Simulation summary

Crystal, Space group, Case, Functional, Outward relaxation perpendicular to the vicinal surface relative to the bulk-terminated position [Å], Mean bond-length relaxation (d − d_bulk)/d_bulk [%], Mean energy of the filled d states (EF set to zero) [eV]
ruthenium aluminide, Pm-3m, "[010]-oriented step edge on the aluminum-terminated (100) face, unreconstructed, one layer high, from the vicinal (201) surface with terraces 6.0 Å wide, second lowest-energy edge termination in PBEsol at midway chemical potentials, whose least coordinated atom is Al with 8 neighbours, with 0.5 fewer Al atoms per period than the crystal and its terraces would have, for the Ru atom with 13 neighbours within 3.09 Å", GGA-PBEsol, 0.05, -0.1, -2.27
copper, Fm-3m, "step edge parallel to [1-10] between (110) terraces, unreconstructed, one layer high, from the vicinal (3 3 -1) surface with terraces 5.3 Å wide, for the Cu atom with 7 neighbours within 3.03 Å", GGA-PBEsol, -0.13, -1.8, -2.43